{"formula": "CaLa2Se4", "sg": "Cmcm", "xc": "r²SCAN+rVV10", "EFG tensor eigenvalue Vzz for Ca [×10²¹ V/m²]": 2.60, "asymmetry parameter of the electric field gradient at Ca": 0.60, "modulus of the calcium nuclear quadrupole coupling e²Qq/h [MHz]": 2.57, "highest Ca NQR frequency [MHz]": 0.529, "EFG tensor eigenvalue Vzz for La [×10²¹ V/m²]": -3.82, "asymmetry parameter of the electric field gradient at La": 0.34}
{"formula": "Fe9ZnGe2", "sg": "I4/mmm", "xc": "r2SCAN", "EFG tensor eigenvalue Vzz for Zn [×10²¹ V/m²]": 0.55, "asymmetry parameter of the electric field gradient at Zn": 0.00, "modulus of the zinc nuclear quadrupole coupling e²Qq/h [MHz]": 1.63, "highest Zn NQR frequency [MHz]": 0.490, "EFG tensor eigenvalue Vzz for Ge [×10²¹ V/m²]": 0.61, "asymmetry parameter of the electric field gradient at Ge": 0.00}
{"formula": "CuMg14NiO16", "sg": "Pmmm", "xc": "r²SCAN+U", "EFG tensor eigenvalue Vzz for Cu [×10²¹ V/m²]": 22.4, "asymmetry parameter of the electric field gradient at Cu": 0.95, "modulus of the copper nuclear quadrupole coupling e²Qq/h [MHz]": 119, "highest Cu NQR frequency [MHz]": 68.0, "EFG tensor eigenvalue Vzz for Ni [×10²¹ V/m²]": -2.53, "asymmetry parameter of the electric field gradient at Ni": 0.92}
{"formula": "Zr6MnCu", "sg": "I4/mmm", "xc": "r2SCAN", "EFG tensor eigenvalue Vzz for Mn [×10²¹ V/m²]": 2.56, "asymmetry parameter of the electric field gradient at Mn": 0.00, "modulus of the manganese nuclear quadrupole coupling e²Qq/h [MHz]": 20.4, "highest Mn NQR frequency [MHz]": 6.12, "EFG tensor eigenvalue Vzz for Cu [×10²¹ V/m²]": -2.06, "asymmetry parameter of the electric field gradient at Cu": 0.00}
{"formula": "BaLaNi2Sb2", "sg": "P-3m1", "xc": "r²SCAN+rVV10", "EFG tensor eigenvalue Vzz for Sb [×10²¹ V/m²]": -7.20, "asymmetry parameter of the electric field gradient at Sb": 0.00, "modulus of the antimony nuclear quadrupole coupling e²Qq/h [MHz]": 94.5, "highest Sb NQR frequency [MHz]": 28.4}
{"formula": "nickel phosphorus triselenide", "sg": "C2/m", "xc": "r²SCAN+rVV10", "EFG tensor eigenvalue Vzz for Ni [×10²¹ V/m²]": -0.36, "asymmetry parameter of the electric field gradient at Ni": 0.94, "modulus of the nickel nuclear quadrupole coupling e²Qq/h [MHz]": 1.42, "highest Ni NQR frequency [MHz]": 0.806, "EFG tensor eigenvalue Vzz for P [×10²¹ V/m²]": -0.79, "asymmetry parameter of the electric field gradient at P": 0.09}
{"formula": "Y2ScPd", "sg": "P4/mmm", "xc": "r2SCAN", "EFG tensor eigenvalue Vzz for Pd [×10²¹ V/m²]": -2.87, "asymmetry parameter of the electric field gradient at Pd": 0.00, "modulus of the palladium nuclear quadrupole coupling e²Qq/h [MHz]": 45.8, "highest Pd NQR frequency [MHz]": 13.7}
{"formula": "TiMoB", "sg": "Cmcm", "xc": "r2SCAN", "EFG tensor eigenvalue Vzz for Ti [×10²¹ V/m²]": 1.13, "asymmetry parameter of the electric field gradient at Ti": 0.07, "modulus of the titanium nuclear quadrupole coupling e²Qq/h [MHz]": 6.72, "highest Ti NQR frequency [MHz]": 1.44, "EFG tensor eigenvalue Vzz for Mo [×10²¹ V/m²]": -2.42, "asymmetry parameter of the electric field gradient at Mo": 0.92}
{"formula": "Ca2FeN2", "sg": "C2/m", "xc": "r2SCAN", "EFG tensor eigenvalue Vzz for Fe [×10²¹ V/m²]": -10.7, "asymmetry parameter of the electric field gradient at Fe": 0.96}
{"formula": "NaTl", "sg": "Cmcm", "xc": "r2SCAN", "EFG tensor eigenvalue Vzz for Na [×10²¹ V/m²]": -0.33, "asymmetry parameter of the electric field gradient at Na": 0.81, "modulus of the sodium nuclear quadrupole coupling e²Qq/h [MHz]": 0.834, "highest Na NQR frequency [MHz]": 0.460}
{"formula": "NaCdAcBr6", "sg": "P-31c", "xc": "r²SCAN+rVV10", "EFG tensor eigenvalue Vzz for Na [×10²¹ V/m²]": 0.044, "asymmetry parameter of the electric field gradient at Na": 0.00, "modulus of the sodium nuclear quadrupole coupling e²Qq/h [MHz]": 0.111, "highest Na NQR frequency [MHz]": 0.055, "EFG tensor eigenvalue Vzz for Cd [×10²¹ V/m²]": -0.42, "asymmetry parameter of the electric field gradient at Cd": 0.00}
{"formula": "Rb2BiPuO6", "sg": "Fm-3m", "xc": "r²SCAN+U", "EFG tensor eigenvalue Vzz for Rb [×10²¹ V/m²]": 0.00, "EFG tensor eigenvalue Vzz for O [×10²¹ V/m²]": 8.31, "asymmetry parameter of the electric field gradient at O": 0.00, "modulus of the oxygen nuclear quadrupole coupling e²Qq/h [MHz]": 5.15, "highest O NQR frequency [MHz]": 1.54}